First-principles data

r²SCAN+rVV10 predicts that monoclinic palladium dioxide (PdO₂) (C2/m) has an average volume per atom of 11 Å^3/atom.

r2SCAN gives trigonal Sc₄In₂O₉ (P3̄c1) an average volume per atom of 12 Å^3/atom.